Q: What does ωB97M-V//r2SCAN+rVV10 give for the etch step (*Ge)2(*GeH)GeH + H2O(g) → (*Ge)(*GeH)GeH(OH) + *GeH (H2O breaking the Ge-Ge back bond) on germanium (100)-(2×1) with a single hydrogen on each dimer atom (1.28 nm² cell) (remark: r2SCAN+rVV10 missed its lab check on barriers)?
A: The intrinsic activation energy (relative to the adsorbed reactant) is 1.87 eV, the transition-state energy relative to the separated reactants is 1.61 eV, the activation energy of the reverse reaction is 0.87 eV and the largest cumulative energy rise between any state and a later one on the reaction pathway is 1.87 eV.